Calculated properties

## (101)-oriented α-cristobalite SiO2 with a single-silanol surface concentration of 4.9 × 10¹⁴ cm⁻², surface O atom (bonded to H, and to Cl of the adsorbate; accepting an H bond from O, donating an H bond to O; 1.4 Å above the adsorbate-free surface's top heavy atom) beside reacted ClF3 (split into ClF2HO (with OH from the slab, with no bond to the surface) and F (on Si)), adsorbed at a surface density of 0.61 × 10¹⁴ per cm²
PBEsol ΔSCF on r2SCAN+rVV10 geometries results
remark: its lab check passed, but had no case like this; other products may be lower
O 1s BE (vs. E_vac of the adsorbate-free surface, one-point calibration to experiment): 538.37 eV
O 1s core-level shift with respect to the substrate line: 0.43 eV

## clean α-Al2O3(0001) surface, surface O atom (bonded to 3 Al, and to Hf of the adsorbate; 0.1 Å below the adsorbate-free surface's top heavy atom; one of 3 alike) beside intact adsorbed HfCl4, adsorbed at a surface density of 0.73 × 10¹⁴ per cm²
r2SCAN ΔSCF on r2SCAN+rVV10 geometries results
remark: its lab check passed, but had no case like this; at best metastable, as a reacted form is lower
O 1s BE (vs. E_vac of the adsorbate-free surface, one-point calibration to experiment): 536.47 eV
O 1s core-level shift with respect to the substrate line: 1.13 eV
O 1s XPS shift due to initial-state effects, measured from the substrate's own peak: 1.24 eV
O 1s core-level shift from the substrate line (final-state part only): -0.11 eV

## amorphous InGaZnO4 with 6.9 OH groups/nm², surface O atom (bonded to Zn and Ga, and to Si of the adsorbate; 0.5 Å below the adsorbate-free surface's top heavy atom) beside reacted Si2Cl6 (split into Cl5Si2 (on O) and Cl (on Ga)), adsorbed at a surface density of 0.86 × 10¹⁴ per cm²
r2SCAN ΔSCF on r2SCAN+rVV10 geometries results
remark: its lab check passed, but had no case like this; one small patch, and a learned potential made the glass; the surface is metastable, as it has a lower form; other products may be lower
O 1s BE (vs. E_vac of the adsorbate-free surface, one-point calibration to experiment): 536.45 eV
O 1s core-level shift with respect to the substrate line: 1.90 eV
O 1s XPS shift due to initial-state effects, measured from the substrate's own peak: 1.14 eV
O 1s core-level shift from the substrate line (final-state part only): 0.76 eV

## TiN(001)/a-HfO2/a-SiO2/TiN(001) with 1.7 nm⁻² of excess O, O atom (bonded to 2 Si at 1.60 to 1.63 Å with an angle of 148°; 4.4 Å into the amorphous SiO2 from the electrode's outer plane) in a stack
LAK ΔSCF on r2SCAN geometries results
remark: atoms' shifts narrowly missed their lab check; one small model of the interface; the oxide's binding energies are probably too high
XPS binding energy of O 1s with respect to the Fermi level, calibrated to a single experimental line: 533.30 eV

## monoclinic HfO2(-111) hydroxylated to 2.3 bridged and 2.3 terminal OH groups/nm², O atom (in C2H6HfO2; bonded to C and Hf, and to Hf of the surface) of the adsorbed product of the step O-H* + O-Hf(OMe)3* → (O)2Hf(OMe)2* + MeOH (earlier: Hf(OMe)4 monomer binds at O-H and loses OMe as MeOH), adsorbed at a surface density of 0.76 × 10¹⁴ per cm²
r2SCAN ΔSCF on r2SCAN+rVV10 geometries results
remark: its lab check passed, but had no case like this; the product may have lower forms
O 1s BE (vs. E_vac of the adsorbate-free surface, one-point calibration to experiment): 536.42 eV
O 1s core-level shift with respect to the substrate line: 1.22 eV
O 1s XPS shift due to initial-state effects, measured from the substrate's own peak: 0.43 eV
O 1s core-level shift from the substrate line (final-state part only): 0.79 eV

## W(110)–amorphous SiO2–W(110) junction with O added at an areal density of 1.8 nm⁻², O atom (bonded to 1 Si at 1.64 Å and 2 W at 2.18 Å; 1.7 Å into the amorphous SiO2 from the electrode's outer plane) in a stack
PBEsol ΔSCF on r2SCAN geometries results
remark: atoms' shifts narrowly missed their lab check; one small model of the interface; the stack has a lower, rebuilt form; the oxide's binding energies are probably too high
XPS binding energy of O 1s with respect to the Fermi level, calibrated to a single experimental line: 531.38 eV

## silicon (100) surface (2×1) whose dimers each carry one hydrogen atom and one OH group, with all the groups on the same side of the row, surface O atom (bonded to H and Si, and to Hf of the adsorbate; level with the adsorbate-free surface's top heavy atom; one of 2 alike) beside intact adsorbed HfCl4, adsorbed at a surface density of 0.85 × 10¹⁴ per cm²
r2SCAN ΔSCF on r2SCAN+rVV10 geometries results
remark: its lab check passed, but had no case like this
O 1s BE (vs. E_vac of the adsorbate-free surface, one-point calibration to experiment): 537.21 eV

## gaseous hexacarbonylmolybdenum (Mo(CO)6), O atom (bonded to C; one of 6 alike), isolated gas-phase molecule
RPBE ΔSCF on r2SCAN+rVV10 geometries results
remark: its lab check passed, but lacked some of these elements
O 1s ionization potential (IP, relative to vacuum, aligned to one experimental line): 539.57 eV
ΔBE(O 1s) vs. gas-phase H2O (reference O bonded to 2 H): -0.33 eV